First-principles data

At the DFT (r2SCAN) level, the (01-12) surface of Sc2In4O9 in P-3c1 shows an ionisation energy of 6.0 eV.
According to r2SCAN+rVV10, a (10-14)-oriented surface of Ba₂CuO₂Cl in R-3m has an ionisation energy of 3.5 eV.
At the r2SCAN+rVV10 level, a (1 1 2)-oriented surface of CuAu-ordered InGaSb₂ shows an ionisation energy of 4.7 eV.
According to r2SCAN+rVV10, a (0 1 0)-oriented surface of Zn₂SnGeN₄ in Pc has an ionisation energy of 5.7 eV.